With DFT (r2SCAN), we obtain for cleavage through a sheet of interstitial Cu in the (111) plane of Si [Fd-3m] (1.95 Cu per nm² or 1 per 4 primitive cells of the plane, neutral cell, cut between atomic planes 2.36 Å apart) (remark: not checked against measurements; may depend on the slab's thickness; less certain, as the guest may lift the face's reconstruction) a change in the relaxed work of separation per Cu atom (its segregation energy from the crystal to the new surface, negative if it embrittles) of -1.48 eV and a relative change in the relaxed work of separation (from the pure crystal's) of -15.3 %.